monoclinic ordered Sc0.125Al0.875N (Cm), Ba dopant on a Sc site (Ba_Sc), ordered alloy; r2SCAN (remark: this charge state isn't settled); shortest Ba–N separation, defect charge +3 2.36 angstrom; Ba displacement from the ideal lattice site, charge state +3 0.06 angstrom